First-principles data

## orthorhombic perovskite PrGaO₃
r2SCAN results
formation energy from the elements: -2.90 eV atom⁻¹

## strontium calcium silver oxide (Sr₂₃Ca₈AgO₃₂) in No. 123
r2SCAN results
bulk modulus K: 99 GPa